DFT results

With PBE0-D3(BJ)/SMD//B3LYP-D4 with 12 explicit outer waters, we obtain for the binding of the HS⁻ anion to [Ni(H₂O)₆]²⁺ yielding [Ni(HS)(H₂O)₅]⁺ + H₂O in water (ligand, in any protonation state: sulfide) (remark: the same calculation in ωB97M-V/SMD missed its lab check; the method's mean absolute error on like measurements is 2.2 log units) a common logarithm of the equilibrium binding constant at 25 °C of 5.5.
Calculations on [Sn(NH₃)₃(H₂O)₂]²⁺ + NH₃ = [Sn(NH₃)₄]²⁺ + 2 H₂O (aqueous) with DLPNO-CCSD(T)/CBS//B3LYP-D4 plus ωB97M-V/SMD solvation with no outer waters (remark: the same calculation in ωB97M-V/SMD missed its lab check; the method's mean absolute error on like measurements is 9.5 log units) yield a common logarithm of the equilibrium binding constant at 25 °C of 3.3.
Calculations on the complexation equilibrium [Ba(H₂O)₉]²⁺ + C₃H₂O₄²⁻ ⇌ [Ba(C₃H₂O₄)(H₂O)₆] + 3 H₂O in water (ligand, in any protonation state: malonate) with ωB97M-V/SMD//B3LYP-D4 with no outer waters (remark: this method missed its lab check; the method's mean absolute error on like measurements is 8.1 log units) yield a common logarithm of the equilibrium binding constant at 25 °C of 7.1 and a ΔrG⦵(25 °C) of -40.7 kJ mol⁻¹.
Calculations on the binding of the C₇H₅N₂⁻ anion to [Cu(H₂O)₆]²⁺ yielding [Cu(C₇H₆N₂)(OH)(H₂O)₄]⁺ + H₂O in water (ligand, in any protonation state: benzimidazole) with r2SCAN-D4/SMD//B3LYP-D4 with no outer waters (remark: the same calculation in ωB97M-V/SMD missed its lab check; the method's mean absolute error on like measurements is 8.8 log units) yield a common logarithm of the equilibrium binding constant at 25 °C of 16.4.
Calculations on [Ga(H₂O)₆]³⁺(aq) + C₇H₃NO₄²⁻(aq) ⇌ [Ga(C₇H₃NO₄)(H₂O)₃]⁺(aq) + 3 H₂O (ligand, in any protonation state: dipicolinate) with PBE0-D3(BJ)/SMD//B3LYP-D4 with 12 explicit outer waters (remark: the same calculation in ωB97M-V/SMD missed its lab check; the method's mean absolute error on like measurements is 2.2 log units; a structure keeps a stray imaginary mode) yield a common logarithm of the equilibrium binding constant at 25 °C of 16.8.
Calculations on the aqueous equilibrium [Ce(H2O)9]⁴⁺ + HO2⁻ ⇌ [Ce(HO2)(H2O)7]³⁺ + 2 H2O (ligand, in any protonation state: peroxide) with ωB97M-V/C-PCM//B3LYP-D4 with no outer waters (remark: the same calculation in ωB97M-V/SMD missed its lab check) yield a common logarithm of the equilibrium binding constant at 25 °C of 44.5.
With ωB97M-V/SMD//B3LYP-D4 with 12 explicit outer waters plus a DLPNO-CCSD(T) correction found without them, we obtain for the aqueous equilibrium [AuBr3(H2O)] + Br⁻ ⇌ [AuBr4]⁻ + H2O (remark: the same calculation in ωB97M-V/SMD missed its lab check; the method's mean absolute error on like measurements is 2.3 log units) a common logarithm of the equilibrium binding constant at 25 °C of 8.0.
Calculations on the aqueous equilibrium [Cr(H2O)6]³⁺ + C3H4N2 ⇌ [Cr(C3H4N2)(H2O)5]³⁺ + H2O (ligand, in any protonation state: pyrazole) with LC-ωPBE-D3(BJ)/SMD//B3LYP-D4 with no outer waters (remark: the same calculation in ωB97M-V/SMD missed its lab check; the method's mean absolute error on like measurements is 8.8 log units) yield a common logarithm of the equilibrium binding constant at 25 °C of 5.4.